| Compound | Symmetry | System | Theory | Remark | Result |
|---|---|---|---|---|---|
| In7As3Sb4 | No. 160 | - | PBEsol | - | elastic constant C33 86.01 GPa; elastic constant C44 19.63 GPa; Poisson's ratio (Hill average) 0.301; Vickers hardness (empirical estimate) 3.249 GPa |
| orthorhombic Ba2SiO4 | Pnma | Rb substituting for Ba (7-fold site), 1 in 8 | DD-r2SCANH | - | calculated widest gap near the Fermi level 5.801 eV; calculated gap between filled and empty levels 1.584 eV; net spin moment of the cell 1 μB; largest spin moment on one atom 0.539 μB |
| Mg2Sc2Pt3 | R-3m | (11-20) surface, 9.1 Å film | r²SCAN | - | calculated band gap 0.00 eV |
| ordered In0.5Al0.5As0.75Sb0.25 | No. 25 | - | HSEsol | - | calculated widest gap near the Fermi level 0.920 eV; calculated gap between filled and empty levels 0.920 eV |
| ScTaCo2Bi2 (100) surface | No. 31 | 8.6-Å-thick slab | r2SCAN+rVV10 | - | electron affinity 4.00 eV |
| LiNbO2 | No. 194 | selenium on the lithium site, 1 out of 8 | LDA+SOC | - | calculated widest gap near the Fermi level 0.691 eV; calculated gap between filled and empty levels 0.000 eV |
| BaCdS2 | No. 62 | neutral barium monovacancy, 32-atom simulation cell | BLYP | doubtful: the moment doesn't fit the electron count, so bands are partly filled on this k-mesh | net spin moment of the cell 0.800 μB; largest spin moment on one atom 0.180 μB |
| Zr4CuP | No. 124 | boron on the phosphorus site, 1 out of 4 | r²SCAN | - | lattice constant a 6.472 Å; lattice constant c 5.343 Å; mean distance from the doped site to its 10 nearest neighbours 2.680 Å; change in volume per atom -1.021 % |
| In6N2P3As | No. 8 | tellurium on the arsenic site, 1 out of 4 | PET-OMat-S+D3(BJ) (machine-learned potential) | - | substitution energy -0.38 eV |
| MnCr2GeSe6 | No. 146 | neutral selenium monovacancy (site 2 of 2), 30-atom cell, chemical potentials of the pure elements | optPBE-vdW | doubtful: it includes the strain energy of another functional's geometry | formation energy 1.75 eV |
| Sc2BiS | No. 12 | - | r2SCAN+SOC | - | density of states within about 0.4 eV of the Fermi level 0.512 states/eV per atom |
| LaGa6Al | P4/mmm | - | optPBE-vdW | - | density of states within about 0.4 eV of the Fermi level 0.353 states/eV per atom |
| ordered Mg0.5Cd0.5S0.5Se0.5 (100) surface | No. 31 | 10.4-Å-thick slab | HSE06 | - | ionization energy 6.61 eV |
| beta-InSe | - | neutral indium monovacancy, 32-atom simulation cell | rev-vdW-DF2 | doubtful: the moment doesn't fit the electron count, so bands are partly filled on this k-mesh | net spin moment of the cell 0.554 μB; largest spin moment on one atom 0.040 μB |
| ordered W0.5Mo2.5Al | No. 115 | - | MS-PBEl | - | density of states within about 0.4 eV of the Fermi level 0.429 states/eV per atom |
| MgPt2Al | No. 123 | neutral aluminum monovacancy, 32-atom simulation cell | r2SCAN+SOC | - | density of states within about 0.4 eV of the Fermi level 0.209 states/eV per atom |